First-principles data

Compound	Case	Functional	Remark	Result
a Si dangling bond (backed by two N and one O) with added H near the interface of Si4O5N2 on Si(001)	1.9 Å into the amorphous Si4O5N2 from interface 1	hybrid DFT (HSE06)	one site in one model	M<sub>tot</sub> (spin) for charge state 0 0.00 Bohr magnetons
gas-phase abstraction pathway from MoO<sub>2</sub>I<sub>2</sub> + CH<sub>3</sub> to MoO<sub>2</sub>I + CH<sub>3</sub>I	-	r2SCAN-D4//ωB97X-D3(BJ)	the same calculation in ωB97M-V missed its lab check on activation energies; the saddle lies below the separated products; part of the path wasn't followed, so the barrier may be higher	transition-state enthalpy at 298 K (relative to the separated reactants, doublet path) 11.1 kJ/mol
clean α-Al<sub>2</sub>O<sub>3</sub>(0001)	O atom (bonded to C, and to Al of the surface; one of 2 alike) of intact adsorbed CO2, areal coverage of 0.73 per square nanometer	r2SCAN ΔSCF on r2SCAN+rVV10 geometries	not checked against measurements	O 1s binding energy minus that of O bonded to C in gaseous CO<sub>2</sub> -3.22 eV; O 1s BE shift, initial-state part (reference: O bonded to C in gas-phase CO<sub>2</sub>) -1.21 eV; final-state term of ΔBE(O 1s) vs. gas-phase CO<sub>2</sub> (reference O bonded to C) -2.01 eV
bare TiN(100)	MoO2Cl2 adsorbed on a full inhibitor layer of ethanol (bound by EtOH → C2H5O* + ½ H2; 6.7 per nm²), 1.78 nm² cell, gas at 10 Pa	transition-state theory on optB88-vdW//r2SCAN+rVV10	not checked against measurements; its electronic state is in doubt; the adsorbed precursor is ionized, so this holds only at about one per cell; with estimated vibrations	log10 of the fractional coverage of physisorbed or chemisorbed intact molecules in equilibrium with the gas at 400 °C, not counting reactions -7.8